Q: What does HSE06+D3 give for Hf3ZrS8 (R-3m, rhombohedral) (under uniaxial strain of +3.6% in the [1-100] direction)?
A: The calculated minimum direct band gap is 1.842 eV, the directionally averaged hole effective mass (harmonic mean) is 0.383 m0, the E_strain is 11.91 meV/atom and the σ (uniaxial, tension positive) is 4.586 GPa.

Q: What does PET-OMat-S (machine-learned potential) give for Au3Hg4 (I4/mmm, tetragonal)?
A: The V/N is 21.7 Å³ per atom.